DFT results

We ran r2SCAN ΔSCF on r2SCAN+rVV10 geometries on a C atom (in C6H18HfN3; bonded to 3 H and N; one of 6 alike) of reacted Hf(NMe2)4 (split into C6H18HfN3 (on Mo and O) and C2H6N (on Mo)) on p(2×1)-O/Mo(110) (0.5 ML, threefold hollow) (coverage 0.89 per nm²) (remark: not checked against measurements; other products may be lower) and found that its ΔBE(C 1s) vs. C bonded to 3 H and N in Hf(NMe2)4(g) after adding Φ of the adsorbate-free surface is -0.64 eV, its initial-state term of the carbon 1s core-level shift (CLS) after adding the adsorbate-free surface's work function, taking carbon bonded to 3 H and N in an isolated Hf[N(CH₃)₂]₄ molecule as zero is 1.23 eV and its final-state (screening) part of the C 1s shift (relative to C bonded to 3 H and N in gaseous Hf(NMe2)4, after adding the adsorbate-free surface's work function) is -1.87 eV. We ran HSE06 ΔSCF on r2SCAN+rVV10 geometries on a C atom (in C6H17N2OZr; bonded to 3 H and N; one of 2 alike) of the adsorbed product of the step O-Zr(NEtMe)3* + H2O → O-Zr(NEtMe)2(OH)* + HNEtMe (earlier: Zr(NEtMe)4 binds at O-H and loses NEtMe as HNEtMe) on hydroxyl-covered monoclinic ZrO2(-111) with a bridging OH density of 4.5 × 10¹⁴ cm⁻² (coverage 0.75 per nm²) (remark: not checked against measurements; the product may have lower forms) and found that its ΔBE(C 1s) vs. C bonded to 3 H and N in Zr(NEtMe)4(g) is -0.54 eV. We ran ωB97M-V/SMD//B3LYP-D4 on the third transition state for Si–N bond cleavage by aqueous HF2⁻ in the silicon nitride cluster model Si(NH2)2F-NHSiH3 (6 further explicit waters, etchant at 1 mol/L, associative path; at this point: H transfer) and found that its Wiberg bond index of the Si–N bond to the leaving group is 0.61, its intrinsic atomic orbital partial charge on the central silicon atom is 1.84 e and its IAO charge q(N) of the leaving atom is -1.07 e. We ran PBEsol ΔSCF on r2SCAN+rVV10 geometries on a surface Ga atom (bonded to 4 O, and to C of the adsorbate; 0.9 Å below the adsorbate-free surface's top heavy atom) beside intact adsorbed MgCp2 on clean a-InGaZnO4 slab (coverage 0.86 per nm²) (remark: its lab check passed, but had no case like this; one small patch, and a learned potential made the glass; partly dissociated, with a bond stretched by over 18%; at best metastable, as a reacted form is lower) and found that its Ga 2p3/2 chemical shift referenced to the substrate's own Ga 2p3/2 line is -0.14 eV. When the reaction SiHCl3(g) → SiHCl2* + Cl* (dissociative adsorption) at the two atoms of one dimer (bare Si and bare Si) on otherwise H-passivated Si(001)-2×1 surface (2.36 nm² cell) is calculated with transition-state theory on HSE06-D3(BJ)//r2SCAN+rVV10 (remark: r2SCAN+rVV10 missed its lab check on barriers), the common logarithm of the barrier-crossing frequency per free site, in s⁻¹, from the gas at 1 Torr and 400 °C is 3.5, the common logarithm of the barrier-crossing frequency per free site, in s⁻¹, from the gas at 1 Torr and 600 °C is 3.0, the common logarithm of the barrier-crossing frequency per free site, in s⁻¹, from the gas at 1 Torr and 800 °C is 2.8, the common logarithm of the barrier-crossing frequency per free site, in s⁻¹, from the gas at 1 Torr and 1000 °C is 2.6, the log₁₀ of the first-order rate constant for reaction from the adsorbed state, in s⁻¹, at 400 °C is 10.8 and the log₁₀ of the first-order rate constant for reaction from the adsorbed state, in s⁻¹, at 600 °C is 11.0. We ran RPBE on r2SCAN geometries on one impact of a neutral 25 eV Ar atom on bare p(2×2)-reconstructed Si0.5Ge0.5(100) surface with buckled dimers (incident along the normal, on a line that passes 0.80 Å from Ge at the top and 1.81 Å from Ge 1.5 Å below the top, slab at 0 K, at the moment of the greatest force on the projectile) (remark: not checked against measurements; one trajectory, not a mean) and found that its potential energy V (zero for the slab at rest with the projectile far away) is 12.14 eV. We ran rev-vdW-DF2 on the surface reaction HCHO(ads) → CH2(ads) + O(ads) on C49-TiSi2(021) with Si termination (lattice parameters a < c < b) (remark: this method missed its lab check; the surface itself rearranges) and found that its activation energy from the adsorbed reactant is 0.56 eV. When the asymmetric 81° grain boundary (5 -2 2)/(-9 5 -6) in L10 TiAl is calculated with GGA-PBEsol (remark: not checked against measurements; sensitive to the k-points), the interfacial energy of the grain boundary is 1.05 J m⁻². We ran HSE06 on r2SCAN+rVV10 geometries on Zr impurity replacing Hf at the 180° DW on (100) in the polar o-phase (Pca2_1) of Hf0.5Zr0.5O2 (with the tetragonal pattern reversed and the polar layers in register, cations ordered in planes that alternate along c, charge 0, defect at (0, 0, 0) of the non-polar parent's cell, one defect per 51 Å² of wall, wall moving with oxygen crossing the cation plane) (remark: not checked against measurements) and found that its easier-direction activation barrier for a domain-wall step across the defect is 0.064 eV, its domain-wall step barrier through the defect, harder direction is 0.083 eV, its highest overall energy barrier for domain-wall motion past the defect in the easier direction is 0.134 eV, its overall DW propagation barrier across the defect site (harder direction) is 0.139 eV and its pristine-wall migration barrier for the same area of wall is 0.106 eV. We ran ωB97X-D3(BJ) on gaseous As(vinyl)⁻ (doublet, anion of: vinylarsenic) and found that its As–C distance (center to ligand) is 1.913 Å. We ran HSE06 ΔSCF on r2SCAN geometries on Bi on Ge's site in diamond-cubic Ge (Fd-3m) (at the measured lattice, charge +1, atom: Ge with 3 Ge at 2.44 Å and 1 Bi at 2.68 Å, 2.7 Å from the defect) (remark: such values missed their lab check; one k-point can split like atoms by about 0.3 eV) and found that its binding-energy shift of the Ge 2p photoemission peak from its position in the defect-free material is 0.37 eV. We ran GGA-PBEsol on L12 NbRh3 (remark: not checked against measurements) and found that its ballistic conductance per unit area across the (001) plane is 0.832 ×10¹⁵ S/m², its ballistic conductance per unit area across the (110) plane is 0.802 ×10¹⁵ S/m², its ballistic conductance per unit area across the (111) plane is 0.810 ×10¹⁵ S/m² and its mean ballistic G/A, averaged over all planes is 0.816 ×10¹⁵ S/m². When the (223) surface of Rh (Fm-3m) (unreconstructed, vicinal to (111)) is calculated with LDA on rescaled PBEsol geometries (remark: not checked against measurements), the specific surface energy is 2.90 J m⁻². When a C atom (bonded to 3 H and C; the highest in binding energy of 3 such) of gaseous di-sec-butylamine (HNsBu2) (isolated molecule) is calculated with r2SCAN+rVV10, the length of the C–H bond is 1.09 Å and the C–C bond length is 1.52 Å. We ran r²SCAN on step-free, uncovered PtSi(010) surface (MnP prototype) (134 Å² surface cell) (remark: not checked against measurements) and found that its k∥-conserving fraction of electron reflection is 1 and its share of reflected electrons that change band is 0.09. We ran ωB97M-V//ωB97X-D3(BJ) on the gas-phase reaction Hf(CH3O)3Cp + B(OH)(OSiH3)2 → Hf(OB(OSiH3)2)(CH3O)3 + CpH (second reactant: a molecular model of boron's hydroxyl; surface modeled: silica) (remark: not checked against measurements) and found that its ΔH_rxn at 298 K is -1.5 kJ mol⁻¹, its Gibbs free energy of reaction at 100 °C and 1 bar is -2.8 kJ mol⁻¹, its Gibbs free energy of reaction at 200 °C and 1 bar is -2.3 kJ mol⁻¹, its Gibbs free energy of reaction at 300 °C and 1 bar is -1.6 kJ mol⁻¹ and its Gibbs free energy of reaction at 400 °C and 1 bar is -0.7 kJ mol⁻¹.